ring opening of adsorbed cyclo[CCCH2CHCHCHCHCH] to CH2CHCHCHCHCHCC* on Cu(111); optB88-vdW//rev-vdW-DF2 (remark: not checked against measurements); reaction energy (each species adsorbed separately) 0.03 eV
RuAl6 (Cmcm, #63); RPBE//rev-vdW-DF2 (remark: not checked against measurements; has imaginary modes); harmonic free energy of formation at 200 °C -0.309 eV/atom; harmonic free energy of formation at 300 °C -0.308 eV/atom; harmonic free energy of formation at 400 °C -0.306 eV/atom
amorphous SiO2 film surface with an areal OH density of 4.1/nm², reaction Ru(chd)(CO)3 → Ru(chd)(CO)2* + CO (Ru(chd)(CO)3 = tricarbonyl(1,3-cyclohexadiene)ruthenium) at a full inhibitor layer of trimethoxy(propyl)silane (bound by Si(nPr)(OMe)3 + H* → SiC5H13O2* + CH4O; 2.8 per nm²), less one molecule per cell,, 1.45 nm² supercell; rev-vdW-DF2//r²SCAN+rVV10 (remark: not checked against measurements; one patch of a glass that a learned potential made; the slab has a lower form); reaction energy (from the separated reactants to the adsorbed products) 0.97 eV
amorphous indium zinc oxide with an atomic In:Zn ratio of 2:1, O atom (bonded to 4 In at 2.18 to 2.30 Å), pristine, quenched model 1; LAK on r²SCAN geometries (remark: such values missed their lab check; a learned potential made the glass); quadrupole coupling C_Q of ¹⁷O -1.71 MHz
gaseous Zn(iPr)2, name: diisopropylzinc; ωB97M-V//ωB97X-D3(BJ) (remark: not checked against measurements; the ion is at best metastable); adiabatic electron affinity -0.38 eV; anion vertical detachment energy 0.27 eV
LiRuIn2 (Fm-3m), r2SCAN structure; r²SCAN + spin-orbit coupling; ballistic conductance per area (across the (001) plane) 0.754 ×10¹⁵ S/m²; ballistic conductance per area (across the (110) plane) 0.746 ×10¹⁵ S/m²; ballistic conductance per area (across the (111) plane) 0.735 ×10¹⁵ S/m²
the gas-phase reaction NbF4(hmds) → NbF4 + hmds, hmds: bis(trimethylsilyl)amido; ωB97M(2)//PBE0-D3(BJ) (remark: not checked against measurements); bond dissociation enthalpy at 298 K 391.4 kJ/mol
substitutional La_Zr defect at the (100) 180° domain wall of Pca2_1 ZrO2, with the tetragonal pattern reversed and the polar layers in register, charge -1, defect at (0, 0, 0) of the non-polar parent's cell, one defect per 51 Å² of wall, wall moving with oxygen crossing the cation plane; PBEsol on r²SCAN+rVV10 geometries (remark: not checked against measurements); barrier for the same area of wall without the defect 0.086 eV